compound & space group & functional & result \\
\hline
Na$_4$EuGe$_2$Te$_6$ & C2, No. 5 & r2SCAN+rVV10 & mean electron mass 0.63 electron masses \\
CsGeH3 & Pnma & DFT-r2SCAN & electron mass (along c) 0.69 m_e; electron mass (along b) 0.93 m_e; electron mass (along a) 1.0 m_e \\
CsYCdSe$_3$ & Cmcm, No. 63 & r2SCAN+rVV10 & mean electron mass 0.60 electron masses \\
Ag$_6$TaVSe$_8$ & P$\bar{4}$m2, No. 115 & r2SCAN+rVV10 & mean electron mass 4.10 electron masses \\